DFT results

rVV10 gives Sn3H12GaN (R3m, rhombohedral) an electron effective mass m* of 0.46 m_0.
WC predicts that ZnSrSi2N4 (I-4, tetragonal) has an electron effective mass m* of 0.32 m_0.
WC predicts that KSrBiI6 (P312) has an electron effective mass m* of 0.90 m_0.
r2SCAN meta-GGA predicts that Na2Au2Ba2Te3Se (P1) (remark: doubtful) has an electron effective mass m* of 0.54 m_0.